| Crystal | System | Theory | Remark | Result |
|---|---|---|---|---|
| bare Ru(0001) | reaction [C3H5O]* + Ru(tmm)(CO)3 → [C3H5O]Ru(tmm)(CO)2* + CO (Ru(tmm)(CO)3 = tricarbonyl(trimethylenemethane)ruthenium) at a full inhibitor layer of acetone (bound by acetone → C3H5O* + ½ H2; 4.4 per nm²), less one molecule per cell,, 1.57 nm² cell | rev-vdW-DF2//r2SCAN+rVV10 | not checked against measurements; a lower path may exist; the top may be a constrained point on the way into the layer | transition-state level, with the zero of energy at the separated reactants -0.11 eV |
| non-crystalline HfO2 with 6.7 surface OH groups per square nanometer | H2O adsorbed on a full inhibitor layer of butanoic acid (bound by nPrCOOH + OH* → C4H7O2* + H2O; 5.0 per nm²), surface cell area 1.19 nm² | transition-state theory on ωB97M-V//r2SCAN+rVV10 | r2SCAN+rVV10 missed its lab check on layers' densities and losses; one patch of a glass that a learned potential made | Arrhenius Ea for molecular desorption at 250 °C 0.75 eV; base-10 logarithm of the rate constant for desorption of the intact molecule in s⁻¹ at 150 °C 7.7; base-10 logarithm of the rate constant for desorption of the intact molecule in s⁻¹ at 250 °C 9.4; base-10 logarithm of the rate constant for desorption of the intact molecule in s⁻¹ at 350 °C 10.6; base-10 logarithm of the rate constant for desorption of the intact molecule in s⁻¹ at 450 °C 11.4 |
| fully H-covered 4H-SiC(0001) with one adatom on each top Si site | MoF6 adsorbed, surface cell area 0.98 nm² | r2SCAN+rVV10 | an electron probably moves on adsorption; on the hexagonally stacked one of this polytype's two terraces | shortest adsorbate–surface F–H distance (F of the adsorbate, H of the surface) 2.64 angstrom; q_Bader of the adsorbed molecule -0.06 e |
| bare W(110) slab | reaction [C4H9S]* + Hf(MeCp)2Me2 → Me* + [C4H9S]Hf(MeCp)2Me (Hf(MeCp)2Me2 = dimethylbis(methylcyclopentadienyl)hafnium) at a full inhibitor layer of butanethiol (bound by BuSH → C4H9S* + ½ H2; 6.1 per nm²), less one molecule per cell,, surface cell area 1.48 nm², p = 10 Pa | transition-state theory on rev-vdW-DF2//r2SCAN+rVV10 | not checked against measurements; from a constrained structure, not a true saddle; the final products' energy is unknown; the reference layer relaxed to a lower form; with estimated vibrations | log₁₀ of the net reaction rate per surface site (s⁻¹) at 150 °C, side reactions ignored -64.3; log₁₀ of the net reaction rate per surface site (s⁻¹) at 250 °C, side reactions ignored -52.6; log₁₀ of the net reaction rate per surface site (s⁻¹) at 350 °C, side reactions ignored -44.7 |
| amorphous Si3N4 with surface densities of 4.3 NH2 and 4.3 NH per nm² | reaction N-H* + NiCp2 → N-Ni(C5H5)* + CpH (NiCp2 = bis(cyclopentadienyl)nickel), surface cell area 1.16 nm², p = 10 Pa | transition-state theory on ωB97M-V//r2SCAN+rVV10 | r2SCAN+rVV10 missed its lab check on sticking probabilities; a lower path may exist; a spin crossing wasn't calculated; its edge-sharing tetrahedra may be unusually reactive; one patch of a glass that a learned potential made; the slab has a lower form | Arrhenius parameter Ea for the rate constant from the adsorbed state at 250 °C 1.87 eV; log10 k_fwd (k_fwd in s⁻¹, adsorbed reactant) at 250 °C -7.9; log10 of the reverse rate constant in s⁻¹ at 250 °C 6.3; lg of the reactive collision probability at the surface at 250 °C -17.7 |
| non-crystalline SiO2 with 4.1 surface OH groups per square nanometer | HfCl4 adsorbed on a full inhibitor layer of phenylphosphonic acid (bound by PhPO3H2 + OH* → PC6H6O3* + H2O; 3.4 per nm²), less one molecule per cell,, surface cell area 1.45 nm² | transition-state theory on r2SCAN+rVV10 | not checked against measurements; one patch of a glass that a learned potential made; the slab has a lower form; with estimated vibrations | Arrhenius Ea for molecular desorption at 250 °C 1.87 eV; log10 of the pre-exponential factor for molecular desorption in s⁻¹ at 250 °C 18.0; base-10 logarithm of the rate constant for desorption of the intact molecule in s⁻¹ at 150 °C -4.3; base-10 logarithm of the rate constant for desorption of the intact molecule in s⁻¹ at 250 °C -0.1; base-10 logarithm of the rate constant for desorption of the intact molecule in s⁻¹ at 350 °C 2.8 |
| pristine TiN(100) | reaction [C6H6N]* + NiCp2 → C5H5* + [C6H6N]Ni(C5H5) (NiCp2 = bis(cyclopentadienyl)nickel) at a full inhibitor layer of aniline (bound by aniline → C6H6N* + ½ H2; 4.5 per nm²), surface cell area 1.78 nm², p = 10 Pa | transition-state theory on rev-vdW-DF2//r2SCAN+rVV10 | not checked against measurements; a structure isn't fully relaxed; from a constrained structure, not a true saddle; with estimated vibrations | lg of the reactive collision probability at the surface at 250 °C -45.2 |
| non-crystalline Al2O3 with 7.2 surface OH groups per square nanometer | reaction O-H* + WF6 → O-WF5* + HF at a full inhibitor layer of (dimethylamino)trimethylsilane (bound by SiMe3(NMe2) + H* → SiC3H9* + C2H7N; 2.7 per nm²), surface cell area 1.11 nm², p = 10 Pa | transition-state theory on rev-vdW-DF2//r2SCAN+rVV10 | not checked against measurements; one patch of a glass that a learned potential made; the slab has a lower form; with estimated vibrations | log10 k_fwd (k_fwd in s⁻¹, adsorbed reactant) at 400 °C 0.2 |